With DFT (PBEsol), we obtain for neutral Mo(Al) (next to 9 Al and 3 Mo) in triclinic MoCuAl10 (No. 2) (36-atom cell, from the pure elements) a formation energy of 0.14 eV.
With HSE06 hybrid DFT, we obtain for neutral Cu(i) in cubic Fr2NiCl6 (No. 225) (36-atom cell, from the pure elements) (remark: doubtful: it includes the strain energy of another functional's geometry) a formation energy of -2.61 eV.